Calculated properties

[optB88-vdW//rev-vdW-DF2] the reaction (MeCp)* → cyclo[C(CH3)CHCCHCH]* + H* on Al-terminated D023-ZrAl3(110) (remark: the same calculation in rev-vdW-DF2 missed its lab check): activation energy (Ea) relative to the adsorbed reactant state = 1.35 eV
[r2SCAN ΔSCF on r2SCAN+rVV10 geometries] surface-hydroxylated m-HfO2(-111) (2.3 OH_t and 2.3 OH_br per nm²), C atom (in C10H24N3W; bonded to 3 H and N; one of 2 alike) of the adsorbed product of the step O-H* + W(NtBu)2(NMe2)2 → O-W(NtBu)2(NMe2)* + HNMe2, coverage 0.76 per nm² (remark: not checked against measurements; the product may have lower forms): core-level C 1s binding-energy shift relative to C bonded to 3 H and N in gaseous W(NtBu)2(NMe2)2 = -0.87 eV, initial-state part of the C 1s shift (relative to C bonded to 3 H and N in gaseous W(NtBu)2(NMe2)2) = 0.28 eV, final-state (screening) part of the C 1s shift (relative to C bonded to 3 H and N in gaseous W(NtBu)2(NMe2)2) = -1.15 eV
[r2SCAN ΔSCF on r2SCAN+rVV10 geometries] α-cristobalite SiO2(101) with 4.9 Cl per nm², surface Si atom (bonded to 3 O, and to C of the adsorbate; 2.3 Å below the adsorbate-free surface's top heavy atom) beside reacted GaMe3 (split into C2H6ClGa (with Cl from the slab, with no bond to the surface) and CH3 (on Si)), coverage 0.61 per nm² (remark: its lab check passed, but had no case like this; other products may be lower): Si 2p3/2 BE (vs. E_vac of the adsorbate-free surface, one-point calibration to experiment) = 108.17 eV, Si 2p3/2 relative binding energy (substrate line set to zero) = -0.87 eV, ΔBE_initial(Si 2p3/2) vs. substrate peak = -0.79 eV, final-state (screening) contribution to the Si 2p3/2 binding energy shift from the substrate line = -0.08 eV
[rev-vdW-DF2] β-Si3N4(0001) with 6.0 NH2 and 6.0 NH per nm², band of the bend of NH bonded to two Si (the higher in wavenumber of 2 such; one mode per cell) at the reacting site before the step N-H* + N-Hf(NH2)3* → (N)2Hf(NH2)2* + NH3 (earlier: HfCl4 binds at N-H and loses Cl as HCl, then NH3 replaces the grafted group's Cl with NH2, releasing HCl (three times)), 1.5 nm² cell (remark: such values missed their lab check in r2SCAN+rVV10): harm. freq. = 1253 1/cm
[HISS] H-decorated O vacancy near the interface of amorphous HfO2 on amorphous SiO2, 5.5 Å into the amorphous SiO2 from interface 1 (remark: one site in one model; a metastable level in HSE06; the passivant doesn't stay bonded at the defect; its depth differs with its charge; the same calculation in HSE06 missed its lab check): 0/-1 trap level above the valence band edge of amorphous HfO2 = 3.59 eV
[rev-vdW-DF2] Zn_4 on clean Si(100)-p(2×2) with buckled dimers, lowest form found, unreacted with the surface (remark: the same calculation in r2SCAN+rVV10 missed its lab check; may include a change of the surface itself): ΔE for detaching one adatom to infinite separation on the surface = 0.15 eV
[DFT-r2SCAN] an extra Mg atom in amorphous Si3N4, charge 0, mean over cells (remark: a learned potential made the glass): atoms-in-molecules charge of Mg at the migration TS = 1.71 e
[LC-ωPBE-D3(BJ)/SMD//B3LYP-D4 with no outer waters] [Ti(H2O)6]^3+ + C2H3O2^- <=> [Ti(C2H3O2)(H2O)5]^2+ + H2O (aqueous), ligand, in any protonation state: acetate (remark: the same calculation in ωB97M-V/SMD missed its lab check; the method's mean absolute error on like measurements is 10.4 log units): log₁₀ K_bind (25 °C) = 13.8